{"formula": "monoclinic Al1 Ga1 In1 Ir2 Pd1 Ta3", "sg": "Pm, #6", "case": "[001] axis strained by +1.5%, remaining dimensions unchanged", "xc": "DFT (r2SCAN)", "mean nearest-neighbor separation [Å]": 2.673, "shortest In nearest-neighbour distance [Å]": 2.715, "longest In bond length in the first coordination shell [Å]": 3.039}
{"formula": "cubic Ba1 Mg1 O6 Ta1 Y1", "sg": "F4̄3m, #216", "case": "cell parameters taken from BaMgLaTaO₆", "xc": "hybrid DFT (HSE06)", "mean nearest-neighbor separation [Å]": 2.154, "average distance from the Y site to its 12 nearest neighbors [Å]": 2.841}
{"formula": "orthorhombic Cu2 Rh5", "sg": "Immm, #71", "case": "cell parameters taken from Co₅Cu₂", "xc": "DFT (r2SCAN)", "mean nearest-neighbor separation [Å]": 2.454, "average distance from the Rh site to its 12 nearest neighbors [Å]": 2.497}
{"formula": "orthorhombic Al4 Ba1 Ca1 Se4 Te4", "sg": "C222, #21", "case": "[010] axis strained by +1.5%, remaining dimensions unchanged", "xc": "DFT (r2SCAN)", "mean nearest-neighbor separation [Å]": 2.605, "shortest Al nearest-neighbour distance [Å]": 2.386, "longest Al bond length in the first coordination shell [Å]": 2.659}
{"formula": "trigonal Bi1 In4", "sg": "P3̄m1, #164", "case": "applied [0001]–[112̄0] shear of +2.4%", "xc": "DFT (r2SCAN)", "mean nearest-neighbor separation [Å]": 3.282, "shortest Bi nearest-neighbour distance [Å]": 3.378, "longest Bi bond length in the first coordination shell [Å]": 3.477}
{"formula": "rhombohedral molybdenum disulfide", "sg": "R3̄m, #166", "case": "cell parameters taken from NbS₂", "xc": "r2SCAN+D3(BJ)", "mean nearest-neighbor separation [Å]": 2.442, "average distance from the Mo site to its 6 nearest neighbors [Å]": 2.442}
{"formula": "CsSnF3", "sg": "R3c", "case": "on the lattice of CsPbF3", "xc": "DFT (r2SCAN)", "mean nearest-neighbor separation [Å]": 2.272, "average distance from the Sn site to its 6 nearest neighbors [Å]": 2.457}
{"formula": "tetragonal Ag1 Cu1 Ge1 Hg1 S4", "sg": "I4̄, #82", "case": "[100] axis strained by -3%, remaining dimensions unchanged", "xc": "hybrid DFT (HSE06)", "mean nearest-neighbor separation [Å]": 2.309, "shortest S nearest-neighbour distance [Å]": 2.221, "longest S bond length in the first coordination shell [Å]": 2.556}
{"formula": "orthorhombic lead dioxide", "sg": "Pnma, #62", "case": "[010] axis strained by +3%, remaining dimensions unchanged", "xc": "DFT (r2SCAN)", "mean nearest-neighbor separation [Å]": 2.209, "shortest Pb nearest-neighbour distance [Å]": 2.203, "longest Pb bond length in the first coordination shell [Å]": 2.356}
{"formula": "Ni2Ru", "sg": "P2/m", "case": "on the lattice of Ni2Cu", "xc": "DFT (PBEsol)", "mean nearest-neighbor separation [Å]": 2.434, "average distance from the Ru site to its 12 nearest neighbors [Å]": 2.477}
{"formula": "monoclinic arsenic triselenide", "sg": "C2/m, #12", "case": "[010] axis strained by +2%, remaining dimensions unchanged", "xc": "HSE06+D3", "mean nearest-neighbor separation [Å]": 2.461, "shortest Se nearest-neighbour distance [Å]": 2.399, "longest Se bond length in the first coordination shell [Å]": 2.855}
{"formula": "tetragonal Hg1 Mg2 S4 Zn1", "sg": "I4̄2m, #121", "case": "applied [100]–[001] shear of +1.5%", "xc": "hybrid DFT (HSE06)", "mean nearest-neighbor separation [Å]": 2.404, "shortest Hg nearest-neighbour distance [Å]": 2.565, "longest Hg bond length in the first coordination shell [Å]": 2.566}
{"formula": "tetragonal Ag1 As1 Li2 Te4", "sg": "I4̄2m, #121", "case": "cell parameters taken from AgCu₂AsTe₄", "xc": "DFT (r2SCAN)", "mean nearest-neighbor separation [Å]": 2.603, "average distance from the Li site to its 4 nearest neighbors [Å]": 2.600}
{"formula": "tetragonal Al5 Ni1 Pt1 Ru3", "sg": "P4mm, #99", "case": "applied [001]–[100] shear of +1.5%", "xc": "DFT (r2SCAN)", "mean nearest-neighbor separation [Å]": 2.541, "shortest Pt nearest-neighbour distance [Å]": 2.646, "longest Pt bond length in the first coordination shell [Å]": 3.004}
{"formula": "orthorhombic O4 Ti1 V1", "sg": "Pmc2₁, #26", "case": "+1.5% (001) biaxial strain, out-of-plane dimension fixed", "xc": "DFT (PBEsol)", "mean nearest-neighbor separation [Å]": 1.832, "shortest V nearest-neighbour distance [Å]": 1.763, "longest V bond length in the first coordination shell [Å]": 1.963}
{"formula": "δ-Al₃Ni₂", "sg": "P3̄m1, #164", "case": "applied [11̄00]–[112̄0] shear of +3%", "xc": "DFT (r2SCAN)", "mean nearest-neighbor separation [Å]": 2.405, "shortest Ni nearest-neighbour distance [Å]": 2.393, "longest Ni bond length in the first coordination shell [Å]": 2.747}
{"formula": "ZrSiO4", "sg": "Pmmm", "case": "on the lattice of GeSiO4", "xc": "DFT (PBEsol)", "mean nearest-neighbor separation [Å]": 1.771, "average distance from the Zr site to its 6 nearest neighbors [Å]": 1.911}
{"formula": "trigonal Se5 Sn4 Te3", "sg": "P3m1, #156", "case": "cell parameters taken from W₄Se₅Te₃", "xc": "r2SCAN+D3(BJ)", "mean nearest-neighbor separation [Å]": 2.774, "average distance from the Sn site to its 6 nearest neighbors [Å]": 2.872}
{"formula": "hexagonal Cu1 In3 La3 Pt2", "sg": "P6̄2m, #189", "case": "applied [0001]–[11̄00] shear of +4.5%", "xc": "DFT (r2SCAN)", "mean nearest-neighbor separation [Å]": 2.896, "shortest In nearest-neighbour distance [Å]": 2.715, "longest In bond length in the first coordination shell [Å]": 3.560}
{"formula": "PtSi", "sg": "P63/mmc", "case": "on the lattice of PtGe", "xc": "DFT (r2SCAN)", "mean nearest-neighbor separation [Å]": 2.590, "average distance from the Si site to its 6 nearest neighbors [Å]": 2.590}
{"formula": "LiNbO3-type lithium tantalate", "case": "applied [0001]–[112̄0] shear of +1.12%", "xc": "hybrid DFT (HSE06)", "mean nearest-neighbor separation [Å]": 1.935, "shortest O nearest-neighbour distance [Å]": 1.907, "longest O bond length in the first coordination shell [Å]": 2.291}
{"formula": "orthorhombic Au7 Cu2 In2", "sg": "Immm, #71", "case": "cell parameters taken from Au₇Ag₂In₂", "xc": "DFT (r2SCAN)", "mean nearest-neighbor separation [Å]": 2.804, "average distance from the Cu site to its 12 nearest neighbors [Å]": 2.926}
{"formula": "La2Mo2Al2C", "sg": "C2/m", "case": "on the lattice of La2Fe2Al2C", "xc": "DFT (r2SCAN)", "mean nearest-neighbor separation [Å]": 2.349, "mean distance between the Mo site and its first-shell neighbors [Å]": 1.985}
{"formula": "rhombohedral B3 Ba1 Ca3 Li1 N6", "sg": "R3̄m, #166", "case": "cell parameters taken from LiBaSr₃B₃N₆", "xc": "hybrid DFT (HSE06)", "mean nearest-neighbor separation [Å]": 1.811, "average distance from the Ca site to its 6 nearest neighbors [Å]": 2.662}